First-principles data

## bixbyite In2O3 in Ia-3, N on O's site next to N on O's site, charge +1, spin 1/2, about C2 symmetry, nucleus: In with 5 O at 2.17 to 2.20 Å and 1 N at 2.28 Å, 2.28 Å from the atom with the most spin, mean of 2 alike
DD-PBE0 on HSE06 geometries results
remark: rough, as it's sensitive to the k-mesh; the isotropic part lacks core polarization
isotropic ¹¹⁵In hyperfine coupling a: -32.9 MHz
axial ¹¹⁵In hyperfine coupling b (A∥ = a + 2b): 4.82 MHz